Computed values

According to HSE06 + SOC, p-type transport in cubic Ca6Ge2NF (Fm-3m, #225) has a maximum power factor per unit relaxation time (PF/τ) for Seebeck magnitudes ≥ 100 μV/K at 300 K of 5.9 ×10¹⁰ W/(m K² s) and a maximum power factor per unit relaxation time (PF/τ) for Seebeck magnitudes ≥ 100 μV/K at 600 K of 24 ×10¹⁰ W/(m K² s).

At the r2SCAN + SOC level, electron transport in trigonal Hg3SiS2F6 (P-3m1, #164) shows a Seebeck coefficient S at T = 600 K and doping concentration 1e+18 cm⁻³ of -546 uV/K, a Seebeck coefficient S at T = 600 K and doping concentration 1e+19 cm⁻³ of -349 uV/K, a Seebeck coefficient S at T = 600 K and doping concentration 1e+20 cm⁻³ of -163 uV/K and a Seebeck coefficient S at T = 600 K and doping concentration 1e+21 cm⁻³ of -44 uV/K.

At the r²SCAN level, trigonal ZnSiTeO6 (P-31c, #163) (remark: without LO-TO splitting) shows a highest phonon wavenumber at q = 0 (without LO–TO splitting) of 824 1/cm.

At the r²SCAN level, rhombohedral ZnIn2SnO6 (R3, #146) shows a mean linear expansion coefficient α at 1000 K of 9.2 ×10⁻⁶ K⁻¹ and a mean linear expansion coefficient α at 1300 K of 9.3 ×10⁻⁶ K⁻¹.

At the r²SCAN level, cubic WAl12 (Im-3, #204) shows a square root of the per-axis mean-square displacement (MSD) of W at 0 K of 0.027 Å and a square root of the per-axis mean-square displacement (MSD) of Al at 0 K of 0.054 Å.

At the r²SCAN level, hexagonal Mg3RhAu2In3 (P-62m, #189) shows a TCR at 300 K of 0.35 % per K, a ρ(77 K) of 2.9 μΩ cm, an electrical resistivity ρ at 300 K of a 8 nm wire oriented along the most favourable of the three axes of 27 μΩ cm, a current-weighted electron mean free path at 300 K of 14 nm, a τ_Drude (300 K) of 13 fs and an electronic thermal conductivity from the Wiedemann–Franz law at 300 K of 51 W m⁻¹ K⁻¹.

According to r2SCAN+U, Cr(BF4)2 (C2/c) (at 300 K) has a median v_g of heat-carrying phonons along the direction of lowest κ of 1.1 km s⁻¹ and a median relaxation time of heat-carrying phonons along the lowest-κ direction of 2.3 ps.

According to r²SCAN, orthorhombic SrCa2S3 (Immm, #71) has a hole–LO-phonon Fröhlich coupling α_h of 2.20, a hole polaron stabilization energy of 90 meV, an effective mass of the hole polaron of 1.3 m_e and an average longitudinal optical (LO) phonon energy of 40 meV.

At the r2SCAN+rVV10 level, tetragonal gold(I) chloride (I41/amd, #141) (remark: without LO-TO splitting) shows a highest phonon wavenumber at q = 0 (without LO–TO splitting) of 327 1/cm.

According to r2SCAN and r2SCAN+rVV10, monoclinic Ga2I3 (P21/c, #14) has an ω_LO,max of 214 1/cm.

At the r²SCAN level, tetragonal Ca4GeS5 (I4, #79) (remark: signs depend on the cell's orientation) shows a piezoelectric strain tensor component d14 of 16.5 pC/N, a piezoelectric strain tensor component d15 of -41.6 pC/N, a piezoelectric strain tensor component d31 of -1.3 pC/N and a piezoelectric strain tensor component d33 of -0.5 pC/N.

According to r2SCAN + SOC, electron transport in tetragonal CsAuCl3 perovskite (I4/mmm, #139) (remark: The undoped crystal's own electrons and holes change the coefficient by 10 μV/K or more up to 10¹⁸ per cm³ at 600 K and up to 10¹⁹ at 900 K, and the second set's often at heavier doping and lower temperature too. Those values hang on the gap, and on giving electrons and holes the same relaxation time. r2SCAN usually makes a gap too narrow. HSE06 gives these bands a gap of 0.94 eV) has a Seebeck coefficient S at T = 300 K and doping concentration 1e+18 cm⁻³ of -518 uV/K, a Seebeck coefficient S at T = 300 K and doping concentration 1e+19 cm⁻³ of -320 uV/K, a Seebeck coefficient S at T = 300 K and doping concentration 1e+20 cm⁻³ of -127 uV/K and a Seebeck coefficient S at T = 300 K and doping concentration 1e+21 cm⁻³ of -18 uV/K.

According to r2SCAN+rVV10, monoclinic KGdGeS4 (P21, #4) (at 600 kelvin) has a lattice thermal conductivity (k_L) of 0.62 W m⁻¹ K⁻¹, an isotopically pure lattice thermal conductivity of 0.62 W m⁻¹ K⁻¹, a lattice thermal conductivity at a crystallite size of 100 nm of 0.55 W m⁻¹ K⁻¹, a lattice thermal diffusivity of 0.38 mm²/s, a volumetric specific heat at constant volume of 1.61 MJ/(m³ K) and a heat-capacity-weighted phonon–phonon linewidth in per cent of frequency of 7.1.

At the r2SCAN+U level, Zn2Fe3RhO8 (R-3m) (at 300 K) shows an ω at 50% κ_ph accumulation (100 nm grains) of 95 1/cm and an ω at 90% κ_ph accumulation (100 nm grains) of 236 1/cm.

According to r2SCAN and r2SCAN+rVV10, Au3TaTe4 (P-43m) has a static relative permittivity of 10.6.

At the r²SCAN level, monoclinic Mg2ZnO3 (Cc, #9) shows an ω_LO,max of 680 1/cm.